Formula	Space group	Functional	Result
cubic GeCl4	I-43m	r²SCAN	crystallographic density D_x 1.88 g/cm^3; cohesive energy of the solid 2.90 eV per atom
ScTi4C5	I4/m	GGA-PBE	crystallographic density D_x 4.64 g/cm^3; energy above the convex hull of competing phases 65 meV atom⁻¹; cohesive energy of the solid 7.15 eV per atom; Fermi-level density of states 0.25 per eV per atom
hexagonal Sr2La3Ge3	P63/mcm	r²SCAN	crystallographic density D_x 5.33 g/cm^3; Fermi-level density of states 0.07 per eV per atom
orthorhombic EuLu2O4	Cmcm	r²SCAN	crystallographic density D_x 9.66 g/cm^3; energy above the convex hull of competing phases 27 meV atom⁻¹; cohesive energy of the solid 6.77 eV per atom; Fermi-level density of states 0.14 per eV per atom